Computed values

| compound | symmetry | case | theory | result |
|---|---|---|---|---|
| monoclinic SbPN$_{2}$Cl$_{4}$ | Cm | - | LDA | computed smallest direct gap 2.340 eV |
| tetragonal Ba$_{2}$InNbO$_{6}$ | P4/mmm | - | GGA-PBEsol | volume 14.2 Å³/atom |
| monoclinic SnSiO$_{4}$ | P2 | under uniaxial strain of -0.75% in the [010] direction | GGA-PBEsol | longest distance from Sn to its first shell of neighbours 1.953 Å; mean transverse strain 0.104 % |
| rhombohedral BiSb$_{3}$Se$_{3}$Te$_{3}$ | R3m | pressurized to 1.5 GPa | r2SCAN+D3(BJ) | lattice constant a 4.146 Å; lattice constant c 58.63 Å; density 6.815 g/cm³; mean distance to the nearest neighbour 2.941 Å; shortest distance from Se to its first shell of neighbours 2.808 Å; longest distance from Se to its first shell of neighbours 3.059 Å |
| trigonal Li$_{2}$ZnO$_{2}$ | P$\bar{3}$m1 | - | GGA-PBEsol | volume 8.7 Å³/atom |
| tetragonal GeSnO$_{2}$ | P4mm | - | LDA | volume 15.1 Å³/atom |
| AlSe | - | sheet, +0.75% uniaxial strain along a shortest lattice vector | HSE06@PBE | computed band gap 2.28 eV |
| CsRbGeI6 | F-43m | - | MACE-MPA-0 (machine-learned potential) | shear modulus (Hill average) 2.77 GPa; Young's modulus (Hill average) 7.65 GPa; elastic constant C11 13.48 GPa; elastic constant C12 9.24 GPa; elastic constant C44 3.31 GPa; Poisson's ratio (Hill average) 0.380 |